| Compound | Space group | Case | Method | Result |
|---|---|---|---|---|
| Li$_2$MgZnN$_2$ | R3m | strained +3% in shear between [11$\bar{2}$0] and [1$\bar{1}$00] | DFT (PBEsol) | lowest optical phonon frequency at Γ (imaginary shown as negative) 195.4 1/cm; orientationally averaged electronic relative permittivity ε$_r$,∞ 5.948; isotropically averaged refractive index n(λ → ∞) 2.439 |
| HfSnPt$_2$Se$_8$ | P2/m | -1.2% uniaxial deformation along [100] | MACE-MPA-0+D3(BJ) (machine-learned potential) | lowest optical phonon frequency at Γ (imaginary shown as negative) -55.99 1/cm |
| RuPt$_2$Al$_4$ | R$\bar{3}$m | -2% uniaxial deformation along [0001] | PET-OMAD-S (machine-learned potential) | lowest optical phonon frequency at Γ (imaginary shown as negative) 95.26 1/cm |
| MoAu$_2$ | C2/c | - | MACE-MPA-0 (machine-learned potential) | lowest optical phonon frequency at Γ (imaginary shown as negative) -158.7 1/cm |
| YPd2ZnGa2 | P-3m1 | - | DFT (PBEsol) | lowest optical phonon frequency at Γ (imaginary shown as negative) 84.70 1/cm; phonon-limited in-plane resistivity ρ$_{ab}$ at 300 K 25.45 uOhm cm; phonon-limited electrical resistivity ρ$_c$ at 300 K 43.18 uOhm cm; electron-phonon coupling parameter 0.695; electronic mean free path ℓ at 300 K 4.556 nm |
| AlIn$_3$SbAs$_3$ | Pm | - | DFT (r2SCAN) | lowest optical phonon frequency at Γ (imaginary shown as negative) 31.95 1/cm |
| AlInSi$_2$S$_6$ | Cm | - | r2SCAN+D3(BJ) | lowest optical phonon frequency at Γ (imaginary shown as negative) 64.51 1/cm |
| AgCuHgGeSe$_4$ | I$\bar{4}$ | (100) plane strained biaxially by -0.5% | DFT (r2SCAN) | lowest optical phonon frequency at Γ (imaginary shown as negative) 23.31 1/cm |
| ZrTa$_2$C | Cmmm | (001) plane strained biaxially by +1% | hybrid DFT (HSE06) | lowest optical phonon frequency at Γ (imaginary shown as negative) 119.7 1/cm |
| chalcostibite CuSbS2 | Pnma | +3.6% uniaxial strain along [100], other dimensions held | DFT (r2SCAN) | lowest optical phonon frequency at Γ (imaginary shown as negative) 33.32 1/cm |
| Mg$_4$Au$_4$GaSn$_3$ | P$\bar{4}$3m | at the lattice parameters of Mg$_4$Au$_4$Al$_3$Ga | MACE-MPA-0 (machine-learned potential) | lowest optical phonon frequency at Γ (imaginary shown as negative) 61.43 1/cm |
| CaWO4 | I41/a | +3% uniaxial strain along [001] | SevenNet-l3i5 (machine-learned potential) | lowest optical phonon frequency at Γ (imaginary shown as negative) 64.97 1/cm |